Calculated properties

r²SCAN+rVV10 gives an O atom (bonded to 3 Rh of the surface) of reacted O3 (split into O (on Rh) and O2 (on Rh)) on bare Rh(111) surface (coverage 1.01 × 10¹⁴ cm⁻²) (remark: other products may be lower) a d_min(O_ads–Rh_surf) of 1.97 Å, a longest O–Rh bond length to the surface of 1.99 Å and a z − z(top heavy atom of the adsorbate-free surface) of 1.3 Å.